Calculated properties

Calculations on the V_N–Cl complex in WN in No. 221 (Cl adjacent to 4 W and 8 N) with r2SCAN yield a Cl vibrational energy ħω (lowest of three modes, frozen host lattice) of 17 meV, a Cl LVM energy (middle of 3 modes, fixed host) of 57 meV and a highest Cl vibrational frequency ħω in the rigid-lattice approximation of 57 meV.

Calculations on Cl diffusing interstitially in MoSi₂ in No. 139 (kick-out of Si by Cl, highest saddle point for 3D diffusion, Cl coordinated by 4 Si and 2 Mo, host Si atoms displaced from their lattice sites) with r2SCAN yield a lower Cl vibrational frequency ħω normal to the jump path in a rigid host lattice of 29 meV and a higher vibrational energy ħω of Cl perpendicular to the migration path (host atoms fixed) of 40 meV.

With r2SCAN, we obtain for the V_Ta–Cl complex in Ta₂C in No. 164 (Cl adjacent to 3 Ta and 3 C) a Cl vibrational energy ħω (lowest of three modes, frozen host lattice) of 33 meV, a Cl LVM energy (middle of 3 modes, fixed host) of 33 meV and a highest Cl vibrational frequency ħω in the rigid-lattice approximation of 45 meV.